When AmCl2 (space group P2_1/c) is calculated with GGA-PBEsol, the net magnetization is 2.3 μ_B/atom. When MnPSiO (space group Pmc2_1) is calculated with HSE, the net magnetization is 1.0 μ_B/atom. When CsVAs2O7 (space group C2) is calculated with LAK, the net magnetization is 0.2 μ_B/atom. When HfV2SnS8 (space group P2/m) (ferromagnetic order) is calculated with r2SCAN+D3(BJ), the net magnetization is 0.2 μ_B/atom. We ran PBEsol+SOC on VFeCoRh (space group Pmmm) and found that its net magnetization is 0.3 μ_B/atom. When MnFeAu4Pd3 (space group P-1) (P-1-ordered, unlike-pair fraction 100%) is calculated with HSE, the net magnetization is 0.9 μ_B/atom. We ran DFT-LDA on Hf2MnCo3 (space group R-3m) and found that its net magnetization is 0.3 μ_B/atom. When Mn2Fe3Ni5 (space group P4/mmm) is calculated with PBEsol+SOC, the net magnetization is 1.3 μ_B/atom.